DFT results

| Crystal | Space group | Theory | Result |
|---|---|---|---|
| triclinic ordered W0.5Mo0.5O3 | No. 2 | r2SCAN+U | density 5.86 g/cm³; energy above competing phases 6 meV/atom |
| monoclinic Cs3MnO3 | No. 14 | r2SCAN+U | density 5.03 g/cm³; energy above competing phases -36 meV/atom |
| enargite-type Cu3PS4 | - | r2SCAN+rVV10 | density 4.29 g/cm³; energy above competing phases -70 meV/atom; cohesive energy 3.91 eV/atom |
| monoclinic ordered LaZr0.5Ti0.5O2N | No. 4 | r²SCAN | density 6.37 g/cm³; energy above competing phases 30 meV/atom; cohesive energy 6.92 eV/atom |